Simulation summary

When diffusion of copper along the Σ3 (112)[1-10] symmetrical tilt grain boundary in face-centered cubic aluminum is calculated with RPBE (remark: the same calculation in r2SCAN missed its lab check), the solute segregation energy from the preferred site in bulk aluminum (negative for binding) is -0.19 eV.